Calculated properties

Task: estimate the r2SCAN meta-GGA result for the Sc-for-Al substitution at the coincidence-type interphase boundary between (111)-oriented Al3Sc and (0001)-oriented Ti (most stable site, one antisite atom per 0.87 nm², matched at 1:4 surface cells, rotated by 0°, Ti strained by -1.6% and -1.6%) (remark: an idealized interface, with no sites tried inside the Ti).
Answer: distance from the Sc antisite atom to the nearest other Sc atom 2.89 Å, r_min(Sc-Al), measured from the antisite atom 2.90 Å, Sc antisite Hirshfeld magnetic moment 0.00 μB and Voronoi volume of the Sc antisite 17.8 Å^3